Computed values

crystal, system, functional, remark, result
"fluorinated α-Al2O3(0001), with 5.1 terminal F and 5.1 bridging F per nm²", "etch step *AlF2 + HF(g) → *AlF2-F + H (on 1 O) (HF splitting its H-F bond), 1.37 nm² supercell", r²SCAN+rVV10, not checked against measurements; other bonds change too; the product isn't quite the equation's, ΔE_rxn from isolated reactants to product -0.51 eV
"Cl-transfer step from adsorbed SiHCl2 to the W(110) surface, SiHCl2* → SiHCl* + Cl*", -, optB88-vdW//rev-vdW-DF2, not checked against measurements, ΔE_rxn (species adsorbed separately) -0.91 eV
elementary step NbF5* + SiCl3* → NbF4* + SiCl3F* on Si-terminated NbSi2(10-12), -, rev-vdW-DF2, this method puts whole depositions too far uphill, ΔE_rxn (species adsorbed separately) -0.17 eV
"CNH(a) → NH(a) + C(a), RhAl(110), Al/Rh termination", -, RPBE//rev-vdW-DF2, not checked against measurements, ΔE_rxn (species adsorbed separately) 1.27 eV
the reaction MoCl4* + Si(CH3)3* → MoCl3* + SiCl(CH3)3* on Mo(110), -, RPBE//rev-vdW-DF2, this method puts whole depositions too far uphill, ΔE_rxn (species adsorbed separately) 1.05 eV
reaction Ir(acac)(CO)2* + H* → Ir(CO)2* + Hacac* on Ir(111), "Hacac: acetylacetone (enol), acac: acetylacetonate", optB88-vdW//rev-vdW-DF2, this method puts whole depositions too far uphill, ΔE_rxn (species adsorbed separately) 0.54 eV
β-Si3N4(0001) surface terminated with 6.0 Si-H and 6.0 NH groups per nm², "reaction Si-H* + HfCl4 → Si-Cl* + HfHCl3, 1.50 nm² surface unit cell", HSE06-D3(BJ)//r²SCAN+rVV10, not checked against measurements, "reaction energy with the products still adsorbed, referenced to the separated reactants 0.03 eV; ΔE, separated reactants → separated products 0.94 eV; desorption energy of the gaseous by-product 0.91 eV"
amorphous WO3 with 4.1 OH per nm² (a model of tungsten's native oxide), "reaction [C4H9O3P]H* + MoCl5 → [C4H9O3P]MoCl4* + HCl at a full inhibitor layer of butylphosphonic acid (bound by BuPO3H2 + OH* → PC4H10O3* + H2O; 1.4 per nm²), less one molecule per cell,, 1.46 nm² cell", rev-vdW-DF2//r²SCAN+rVV10, not checked against measurements; one patch of a glass that a learned potential made, "ΔE, separated reactants → separated products -0.03 eV"
"clean Si(001)-(2×1) surface, ε_xx = ε_yy = −3.0%", "reaction As (second layer) + Si (top layer) → As (top layer) + Si (second layer) (direct exchange between the top two layers; the two bonded atoms swap places directly, with no adatom or vacancy to help), surface cell area 2.22 nm²", RPBE//r²SCAN+rVV10, not checked against measurements; a bare dimer is flat rather than buckled in some state, reaction energy (negative = exothermic) -0.95 eV
formation of MoO2Br* and NH3* from MoO2(NH3)Br* on the Mo/N-terminated (001) facet of β-phase Mo2N, -, RPBE//rev-vdW-DF2, this method puts whole depositions too far uphill; the program warned about an electronic state, ΔE_rxn (species adsorbed separately) -0.04 eV
decomposition of surface-bound AlH(CH3)2Cl to surface-bound AlH(CH3)Cl and CH3 on aluminum-terminated Al3Ti(110), -, r²SCAN+rVV10//rev-vdW-DF2, this method puts whole depositions too far uphill, ΔE_rxn (species adsorbed separately) 0.01 eV
surface dissociation step H2(ad) → 2 H(ad) on rhodium(111) with a pre-existing chlorine coverage of 4.0 atoms per nm², 1.01 nm² surface supercell, RPBE//rev-vdW-DF2, not checked against measurements, ΔE_rxn (species adsorbed separately) -0.31 eV
dissociation of adsorbed NH3 into adsorbed NH2 and H on the Co/Si-terminated CoSi(100) surface, -, r²SCAN+rVV10//rev-vdW-DF2, not checked against measurements; the energy of spin polarization is rev-vdW-DF2's; the slab's lower magnetic state isn't used, ΔE_rxn (species adsorbed separately) 0.05 eV
"methylated a-SiO2 representing SiOCH, with surface densities of 2.8 nm⁻² for Si-CH3 and 1.4 nm⁻² for OH", "reaction O-H* + Si(nPr)(OMe)3 → O-Si(nPr)(OMe)2* + MeOH (Si(nPr)(OMe)3 = trimethoxy(propyl)silane), 1.45 nm² surface unit cell", ωB97M-V//r²SCAN+rVV10 with a CCSD(T) cluster correction, not checked against measurements; one patch of a glass that a learned potential made; the slab may have a lower form, "reaction energy with the products still adsorbed, referenced to the separated reactants -1.12 eV; ΔE, separated reactants → separated products -0.78 eV; desorption energy of the gaseous by-product 0.34 eV"
elementary step Ru(cyclo[CCHCHCHCH])(C2H5)(CO)2(ads) → Ru(C2H5)(CO)2(ads) + cyclo[CCHCHCHCH](ads) on the Ru(0001) surface, -, optB88-vdW//rev-vdW-DF2, this method puts whole depositions too far uphill; a ligand is bound by another atom than usual, ΔE_rxn (species adsorbed separately) 0.59 eV
the reaction HCN* → CN* + H* on N/Ti-terminated TiN(100), -, optB88-vdW//rev-vdW-DF2, not checked against measurements, ΔE_rxn (species adsorbed separately) -0.08 eV
reaction CHC* → CH* + C* on the Si-terminated tetragonal WSi2(112) surface, -, optB88-vdW//rev-vdW-DF2, not checked against measurements; the surface itself rearranges, ΔE_rxn (species adsorbed separately) 0.42 eV
bare C54-TiSi2(001), "reaction C3H9Si* + H2O → C3H10OSi + H* at a full inhibitor layer of (dimethylamino)trimethylsilane (bound by SiMe3(NMe2) → SiC3H9* + C2H6N*; 1.3 per nm²), 1.57 nm² cell", rev-vdW-DF2//r²SCAN+rVV10, r2SCAN+rVV10 missed its lab check on layers' densities and losses; the slab has a lower form, "ΔE, separated reactants → separated products -0.33 eV"
amorphous HfO2 surface bearing 6.7 OH groups per nm², "reaction GeH4 → GeH3* + H* (with the H going to the surface's O), 1.19 nm² surface unit cell", r²SCAN+rVV10, not checked against measurements; one patch of a glass that a learned potential made; other bonds change too, "reaction energy with the products still adsorbed, referenced to the separated reactants 0.33 eV"
reaction tmeda* + O* → CH3N(CH3)CH2CHN(CH3)CH3* + OH* on Co(0001), tmeda: tetramethylethylenediamine, optB88-vdW//rev-vdW-DF2, not checked against measurements, ΔE_rxn (species adsorbed separately) 0.18 eV
reaction AlH2(Cp)* → AlH(Cp)* + H* on Al/Ir-terminated IrAl(110), -, optB88-vdW//rev-vdW-DF2, this method puts whole depositions too far uphill; a bond is so stretched that an adsorbate may be little more than its pieces, ΔE_rxn (species adsorbed separately) -0.01 eV
GeSe2 (amorphous), "reaction Se-Se + HF → Se-F + H-Se of one molecule with one Se-Se bond, typical-bond average, N = 2", r²SCAN on r²SCAN+rVV10 geometries, the same calculation in r2SCAN+rVV10 missed its lab check on reaction energies; a learned potential made the glass; many such bonds gave no path; at some sites the attacked bond doesn't fully break, ΔE_r with respect to the isolated gas molecule and the empty glass host (exothermic if < 0) 1.53 eV
phosphosilicate glass with one P to eight Si (modelled as Si32P4O74), "reaction Si-O + NH3 → Si-NH2 + H-O of one molecule with one Si-O bond, at one 1.62 Å bond picked as typical, with the attacked Si bonded to 4 O, and the leaving O to 2 Si at an angle of 131° to the bond", r²SCAN+rVV10, this method missed its lab check on reaction energies; the glass is a bond-switching model, ΔE_r with respect to the isolated gas molecule and the empty glass host (exothermic if < 0) 0.92 eV
the reaction CHNH2* → NH2* + CH* on Ni-terminated δ-Ni2Si(100) (axes b < a < c), -, r²SCAN+rVV10//rev-vdW-DF2, not checked against measurements, ΔE_rxn (species adsorbed separately) -0.43 eV